| Crystal | System | Functional | Minimum Ti–Cl bond length [Å] | Longest Ti–Cl bond length [Å] | Ti–O_OH distance [Å] | Ti–OH2 bond length [Å] |
|---|---|---|---|---|---|---|
| [TiCl4(OH)(H2O)]²⁻ in aqueous solution | octahedral, S = 1/2 | B3LYP-D4/C-PCM with no outer waters | 2.448 | 2.545 | 1.896 | 2.282 |